We ran GGA-PBE on HfNb<sub>3</sub>Si<sub>4</sub> (Pm, monoclinic) and found that its minimum first-shell coordination distance d<sub>min</sub> of Hf is 2.646 angstrom and its d<sub>max</sub> from Hf to its first coordination shell is 2.844 angstrom.
We ran GGA-PBE on HfWO<sub>5</sub> (Pm, monoclinic) and found that its minimum first-shell coordination distance d<sub>min</sub> of Hf is 1.973 angstrom and its d<sub>max</sub> from Hf to its first coordination shell is 2.175 angstrom.